First-principles data

Q: What does HSE06 give for Mg on Zr's site next to a vacancy of O in monoclinic ZrO2 (P21/c) (charge -1, spin 1/2, on the O site with 3 Zr at a mean 2.09 Å, about C1 symmetry, nucleus: Zr with 7 O at 2.06 to 2.27 Å, 3.4 Å from the atom with the most spin) (remark: hardly checked against measurements for such a metal; the orbital term is left out, and may be large; the isotropic part lacks core polarization)?
A: The axial hyperfine parameter b of ⁹¹Zr (defined by A∥ = a + 2b) is 0.50 MHz.